First-principles data

| crystal | system | theory | remark | result |
|---|---|---|---|---|
| 6-cation-layer brookite TiO₂(100) slab in vacuum | Miller indices referred to a 9.2 × 5.4 × 5.1 Å cell, 1 NH₃ adsorbed per 28 Å² surface cell on each side | one-shot HSE06 on r2SCAN+rVV10 orbitals and geometries | this method missed its lab check; sensitive to the arrangement of H; the k-mesh can miss a band edge | ionisation energy (from the bulk band edge, mean of both faces) 6.83 eV |
| gaseous PtO | name: platinum monoxide | CCSD(T)//ωB97X-D3(BJ) | - | adiabatic ionization energy 9.93 eV |
| Pca2₁ ZrO₂ with 6.25% Co on cation sites, compensated by vacancies on 3.12% of O sites | zero stress, single Zr₃₀Co₂O₆₂ SQS, single domain, axis 1 ∥ long axis, axis 3 ∥ P (fluorite reference) | r2SCAN+rVV10 | not checked against measurements | elastic constant C44 74 GPa; elastic constant C55 70 GPa; elastic constant C66 104 GPa |
| NbO(OH)₂(H₂O)₃⁺ (aq) | singlet with a distorted octahedral ligand arrangement | ωB97M-V/SMD//B3LYP-D4 with no outer waters | - | Wiberg bond order from Nb to oxo 1.90; lowest Wiberg bond order from Nb to hydroxide 0.91; highest Wiberg bond order from Nb to hydroxide 0.92; lowest Wiberg bond order from Nb to water 0.21; highest Wiberg bond order from Nb to water 0.30 |